First-principles data

According to revTPSS, lanthanum ferrite (LaFeO3) [Pm-3m] (with the lattice vectors of LaAlO3) has a theoretical VBM–CBM gap of 0.00 eV.
According to PBEsol, Zr8Fe3Pt [C222] (+1.2% shear strain between [001] and [010]) has a theoretical VBM–CBM gap of 0.00 eV.